Calculated properties

- monoclinic PtIrGe2 [P21/m], (001) facet, t_film = 12.4 Å: PET-OMat-S (machine-learned potential) surface energy γ 1.2 J/m^2